Calculated properties

Formula; System; Functional; Remark; Bond length d(C-H) [angstrom]; Δz above the uppermost heavy atom of the adsorbate-free surface [angstrom]
α-cristobalite SiO2(101) with 4.9 single silanols per nm²; "C atom (in C12H34N4Zr; bonded to 3 H and C; C-C 1.52 Å) of reacted Zr(NEtMe)4 (turned into C12H34N4Zr (with H2 from the slab, on O)), coverage 0.61 per nm²"; r²SCAN+rVV10; other products may be lower; 1.09; 2.9